Calculated properties

HSEsol predicts that TiGe2 in I4/mmm has a calculated VBM–CBM gap of 0.00 eV. In experiments on TiGe2 (Fddd), the band gap is 0 eV (metallic, no gap). HISS gives ordered Mg₀.₇₅Zn₀.₂₅Te in P4̄3m, #215 (+4.5% equibiaxial strain in (111)) a calculated VBM–CBM gap of 2.60 eV.